Computed values

Within r²SCAN, tetragonal Al4 Co2 Ga1 Zr1 in #139 is found to have an electric field gradient Vzz at Al of 1.60 ×10²¹ V/m², an electric field gradient asymmetry η at the aluminum nucleus of 0.83, a size of the Al NMR quadrupolar coupling CQ of 5.68 MHz and a highest nuclear quadrupole resonance frequency of aluminum of 1.55 MHz. orthorhombic ordered FeAs₀.₅P₀.₅ in #26 was studied in r²SCAN, where its electric field gradient Vzz at As equals -8.94 ×10²¹ V/m², its electric field gradient asymmetry η at the arsenic nucleus equals 0.16, its size of the As NMR quadrupolar coupling CQ equals 67.2 MHz, its highest nuclear quadrupole resonance frequency of arsenic equals 33.7 MHz, its electric field gradient Vzz at P equals -4.25 ×10²¹ V/m² and its electric field gradient asymmetry η at the phosphorus nucleus equals 0.44.